* reaction HCOOH* → HCO* + OH* on Ru(0001) precovered with 2.9 tmm per nm², 1.02 nm² cell, tmm: trimethylenemethane: rev-vdW-DF2 C-O bond length in the transition state (breaking bond) 2.04 Å, magnitude of the TS imaginary frequency with the slab atoms held fixed 238 cm⁻¹, q_Bader(ads) at the TS -0.85 e, ZPE difference between transition state and initial state -0.06 eV